Simulation summary

[PBE+D3(BJ)] WCu₂S₂Se₂ (Cmm2, No. 35): wavenumber of the lowest-lying optical phonon at the Brillouin zone centre (negative if imaginary) = 80.41 cm-1
[PET-OMAD-S (machine-learned potential)] Al₂InSc₂N₅ (C2/m, No. 12): wavenumber of the lowest-lying optical phonon at the Brillouin zone centre (negative if imaginary) = 142.2 cm-1
[PBE] PtZnSn2 (P-3m1): wavenumber of the lowest-lying optical phonon at the Brillouin zone centre (negative if imaginary) = 73.65 cm-1
[PBEsol] In4AlP3As2 (Cm): wavenumber of the lowest-lying optical phonon at the Brillouin zone centre (negative if imaginary) = 49.35 cm-1
[PBE] Cd₂BaCTe (P3m1, No. 156): wavenumber of the lowest-lying optical phonon at the Brillouin zone centre (negative if imaginary) = 60.49 cm-1
[MEAM (force field)] MnFe2Co2 (C2/m) (remark: doubtful: it relaxed to a cell whose proportions differ from the given one's by over 8%): wavenumber of the lowest-lying optical phonon at the Brillouin zone centre (negative if imaginary) = 178.9 cm-1
[SevenNet-l3i5 (machine-learned potential)] Ir₂GeSi (P2₁, No. 4): wavenumber of the lowest-lying optical phonon at the Brillouin zone centre (negative if imaginary) = 67.78 cm-1
[PET-OMat-S (machine-learned potential)] MoW₂GeSi₅ (Cm, No. 8): wavenumber of the lowest-lying optical phonon at the Brillouin zone centre (negative if imaginary) = 128.1 cm-1
[SevenNet-l3i5 (machine-learned potential)] Ti₄ZrN₅ (Immm, No. 71): wavenumber of the lowest-lying optical phonon at the Brillouin zone centre (negative if imaginary) = 145.7 cm-1
[SevenNet-0 (machine-learned potential)] LiSbTe₂ (P-42₁m, No. 113) (remark: doubtful: it relaxed to a cell whose proportions differ from the given one's by over 8%): wavenumber of the lowest-lying optical phonon at the Brillouin zone centre (negative if imaginary) = 28.81 cm-1
[PBEsol] Ni₃Ge₂ (P-6m2, No. 187): wavenumber of the lowest-lying optical phonon at the Brillouin zone centre (negative if imaginary) = 95.31 cm-1
[MACE-MPA-0+D3(BJ) (machine-learned potential)] HfGeO₄ (Cmmm, No. 65): wavenumber of the lowest-lying optical phonon at the Brillouin zone centre (negative if imaginary) = 121.2 cm-1